{"compound": "Al1 As3 Ga3 N1", "space_group": "Cm", "method": "DFT-LDA", "density of states within about 0.2 eV of the Fermi level [states/eV per atom]": 0.062}